Calculated properties

Q: What does BEEF-vdW give for a Ti_Ru⁰ center in Ti2RuPt5 [Pbam] (32-atom supercell)?
A: The density of electronic states g(E) within roughly 0.4 eV on either side of the Fermi level is 0.595 states/eV per atom.

Q: What does r2SCAN+SOC give for a Hf_Ti center (next to 6 Ga and 6 Ti) in Ti2Ga [Cmcm] (dopant: Hf, 12.5%)?
A: The density of electronic states g(E) within roughly 0.4 eV on either side of the Fermi level is 0.885 states/eV per atom.

Q: What does DFT-LDA give for 1T-titanium diselenide [P-3m1]?
A: The density of electronic states g(E) within roughly 0.4 eV on either side of the Fermi level is 0.356 states/eV per atom.

Task: estimate the r²SCAN result for Br substituting for Te (site 2 of 2) in ScTe [P63/mmc] (1 in 16).
Answer: density of electronic states g(E) within roughly 0.4 eV on either side of the Fermi level 0.694 states/eV per atom